Simulation summary

r2SCAN meta-GGA gives cubic Al7Pd3 [Im-3m, cubic] a real part of the dielectric function at 633 nm of 2.2 and an imaginary part of the dielectric function at 633 nm of 26.

r2SCAN meta-GGA gives the 119Sn Mössbauer spectrum of MgIn5Sn2 [Pbam] a Sn IS vs. CaSnO3 or SnO2 of 2.73 mm/s, a ΔEQ(Sn) of -0.49 mm/s, a Sn-site Vzz of 5.42 ×10²¹ V/m² and a Sn-site field-gradient asymmetry parameter of 0.74.